DFT results

Within HSE06//r2SCAN+rVV10, the removal of one surface atom as SiF2(g) on Si(100)-(2×1), with one Cl on each dimer atom, after replacing 6.8 Cl per nm² by F (1.18 nm² cell) (remark: not checked against measurements; an upper bound) is found to have a removal energy (at the easiest site found, with any ligands taken from the surface) of 4.66 eV.